Relaxed structures from a DFT study of the aqueous cleavage of the Si-Si bond of SiF3-SiH2PH2 (a cluster model of phosphorus-doped silicon) by HF2⁻; 3 further explicit waters

They can include metastable forms and fragments. Learned potentials proposed many of the starting structures.

The products' complex (5 F, 11 H, 3 O, 1 P and 2 Si atoms, charge -1, singlet), relaxed in B3LYP-D4 in a continuum of water:
22
pbc="F F F"
F 2.599 0.795 1.778
Si 1.062 0.142 2.026
F 0.505 1.536 2.773
F 0.59 0.634 0.488
Si -0.009 1.586 -2.446
P -1.919 1.674 -1.216
F 1.584 -0.563 3.468
F -0.46 -0.626 2.232
O -2.079 -1.454 0.214
O 1.679 -1.457 1.172
O 0.269 -2.391 -0.799
H 0.574 0.226 -2.38
H 1.005 2.58 -2.017
H -1.422 2.508 -0.185
H -2.524 2.72 -1.961
H -1.576 -1.114 0.986
H 1.831 -2.195 1.785
H -0.375 1.857 -3.861
H -2.322 -0.648 -0.28
H 1.135 -1.819 0.39
H -0.643 -2.084 -0.558
H 0.494 -1.905 -1.608

An intermediate (5 F, 11 H, 3 O, 1 P and 2 Si atoms, charge -1, singlet), relaxed in B3LYP-D4 in a continuum of water:
22
pbc="F F F"
F -3.38 -1.711 2.126
Si -1.981 -1.637 1.269
F -0.682 -2.124 2.151
F -2.212 -3.236 0.714
Si -1.78 -0.874 -0.935
P 0.317 -1.283 -1.736
F 2.521 0.462 1.399
F -1.732 -0.018 1.877
O 0.408 1.584 1.506
O 2.951 1.329 -1.209
O 0.472 2.534 -1.017
H -2.712 -1.573 -1.862
H -2.011 0.588 -1.081
H 0.991 -0.928 -0.539
H 0.283 -2.674 -1.439
H -0.355 0.98 1.646
H 0.307 1.956 0.587
H 1.587 0.917 1.475
H 2.92 0.568 -1.809
H 2.915 0.938 -0.311
H -0.168 2.093 -1.596
H 1.342 2.108 -1.218

An intermediate (5 F, 11 H, 3 O, 1 P and 2 Si atoms, charge -1, singlet), relaxed in B3LYP-D4 in a continuum of water:
22
pbc="F F F"
F 0.872 -0.236 2.994
Si -0.138 0.691 1.985
F -1.456 0.466 3.054
F -0.561 -0.792 1.144
Si -1.432 1.978 0.43
P -1.839 0.799 -1.493
F 0.352 2.118 2.805
F 1.264 0.88 0.878
O 2.17 -0.822 -0.751
O 0.995 -2.787 0.38
O 0.91 -0.384 -2.933
H -0.738 3.199 -0.096
H -2.751 2.499 0.918
H -2.827 1.614 -2.106
H -2.746 -0.151 -0.957
H 1.684 -0.67 -1.649
H 1.496 -3.192 1.105
H 1.839 -0.104 -0.117
H 1.798 -1.694 -0.35
H 0.362 -2.161 0.808
H 0.716 -1.202 -3.419
H 0.03 -0.049 -2.631

An intermediate (5 F, 11 H, 3 O, 1 P and 2 Si atoms, charge -1, singlet), relaxed in B3LYP-D4 in a continuum of water:
22
pbc="F F F"
F 0.257 -1.149 -1.961
Si 0.095 0.116 -2.968
F 0.28 1.638 -2.432
F 1.707 0.031 -3.386
Si 2.097 0.832 1.078
P 1.494 -1.215 2.004
F -1.563 0.202 -2.535
F -0.354 -0.139 -4.509
O -0.911 2.144 0.978
O -2.265 0.264 -0.004
O -1.485 -1.983 0.903
H 3.439 1.085 1.751
H 2.631 0.256 -0.223
H 1.279 -0.809 3.348
H 2.683 -1.947 2.273
H -1.175 2.342 1.891
H 0.06 1.853 1.041
H -1.701 1.038 0.429
H -1.951 -0.642 0.388
H -2.056 0.251 -0.975
H -2.006 -2.276 1.668
H -0.556 -1.891 1.242
